Calculated properties

DFT-r2SCAN run on monoclinic C4 Mo1 Ta2 V1 [C2/m, No. 12], +2% (001) biaxial strain finished: maximum first-shell bond length around carbon = 2.246 angstrom, lattice strain perpendicular to the (001) planes = -1.153 %
DFT-PBEsol run on monoclinic C5 Ta3 Zr2 [C2/m, No. 12], +0.75% (001) biaxial strain finished: maximum first-shell bond length around carbon = 2.322 angstrom, lattice strain perpendicular to the (001) planes = -0.385 %
DFT-PBE run on orthorhombic C2 Nb2 S1 Ta2 Te1 [Pmm2, No. 25], ε_[010] = +2%, uniaxial finished: maximum first-shell bond length around carbon = 2.391 angstrom, mean transverse strain ε_trans = -0.635 %
DFT-PBEsol run on orthorhombic C1 Ge3 Pb1 Si3 [Pmm2, No. 25], -1% (100) biaxial strain finished: maximum first-shell bond length around carbon = 2.033 angstrom, lattice strain perpendicular to the (100) planes = 0.796 %
DFT-PBEsol run on orthorhombic C1 Ge1 Sn2 [Pmm2, No. 25] finished: maximum first-shell bond length around carbon = 1.978 angstrom
DFT-PBEsol run on orthorhombic silicon carbide [Amm2, No. 38], +1% (001) biaxial strain finished: maximum first-shell bond length around carbon = 1.899 angstrom, lattice strain perpendicular to the (001) planes = -0.635 %
DFT-PBEsol run on orthorhombic C3 Ta2 V1 [Immm, No. 71], -2.4% (100) biaxial strain finished: maximum first-shell bond length around carbon = 2.203 angstrom, lattice strain perpendicular to the (100) planes = 1.546 %
DFT-PBE run on orthorhombic C2 N2 Nb3 Ta1 [Pmm2, No. 25], -1.5% (100) biaxial strain finished: maximum first-shell bond length around carbon = 2.218 angstrom, lattice strain perpendicular to the (100) planes = 1.013 %
DFT-r2SCAN run on GeC [Pm], -1% uniaxial strain along [100] finished: maximum first-shell bond length around carbon = 1.991 angstrom, mean transverse strain ε_trans = 0.131 %
DFT-PBEsol run on monoclinic C2 N2 Nb3 V1 [Cm, No. 8], ε_[001] = +2%, uniaxial finished: maximum first-shell bond length around carbon = 2.372 angstrom, mean transverse strain ε_trans = -0.578 %
DFT-PBE run on orthorhombic C8 Ta7 Ti1 [Pmmm, No. 47], +0.8% (001) biaxial strain finished: maximum first-shell bond length around carbon = 2.253 angstrom, lattice strain perpendicular to the (001) planes = -0.436 %
DFT (LDA) run on HfZr3C2N2 [Cm], -1.5% biaxial strain in the (001) plane finished: maximum first-shell bond length around carbon = 2.297 angstrom, lattice strain perpendicular to the (001) planes = 0.820 %
DFT-PBE run on orthorhombic C4 Ge1 Si4 Sn1 [Imm2, No. 44], +1% (001) biaxial strain finished: maximum first-shell bond length around carbon = 1.965 angstrom, lattice strain perpendicular to the (001) planes = -0.640 %
DFT-PBE run on orthorhombic C3 Pb1 Si2 [Imm2, No. 44] finished: maximum first-shell bond length around carbon = 1.947 angstrom
DFT-PBEsol run on orthorhombic ordered W0.75Mo0.25C [Imm2, No. 44], ε_[100] = -1.5%, uniaxial finished: maximum first-shell bond length around carbon = 2.196 angstrom, mean transverse strain ε_trans = 0.345 %
DFT-PBE run on monoclinic C2 Ge3 [Cm, No. 8], +1.5% (001) biaxial strain finished: maximum first-shell bond length around carbon = 2.420 angstrom, lattice strain perpendicular to the (001) planes = -1.142 %
DFT-r2SCAN run on orthorhombic C1 Hf4 N4 Zr1 [Imm2, No. 44] finished: maximum first-shell bond length around carbon = 2.295 angstrom
DFT-PBEsol run on orthorhombic C1 N3 Ti8 [C222, No. 21], under 8 GPa finished: maximum first-shell bond length around carbon = 2.055 angstrom, ΔV/V = -3.906 %
DFT-PBEsol run on orthorhombic C2 Hf1 N2 Ti3 [Pmm2, No. 25], ε_[010] = -1.5%, uniaxial finished: maximum first-shell bond length around carbon = 2.209 angstrom, mean transverse strain ε_trans = 0.284 %
DFT-PBE run on monoclinic Ag1 Al1 B4 C4 [P2/m, No. 10], ε_[001] = +1%, uniaxial finished: maximum first-shell bond length around carbon = 1.636 angstrom, mean transverse strain ε_trans = -0.234 %
DFT-r2SCAN run on VTa2NbC4 [Pmm2], -1.5% uniaxial strain along [100] finished: maximum first-shell bond length around carbon = 2.241 angstrom, mean transverse strain ε_trans = 0.358 %
DFT-r2SCAN run on TaWC2 [Pmm2] finished: maximum first-shell bond length around carbon = 2.271 angstrom
DFT-PBE run on monoclinic ordered Ta0.5Nb0.5C [Cm, No. 8], ε_[100] = -3%, uniaxial finished: maximum first-shell bond length around carbon = 2.250 angstrom, mean transverse strain ε_trans = 0.802 %
DFT-PBE run on orthorhombic B2 C6 Cs1 [Amm2, No. 38], ε_[010] = -1.6%, uniaxial finished: maximum first-shell bond length around carbon = 1.535 angstrom, mean transverse strain ε_trans = 0.295 %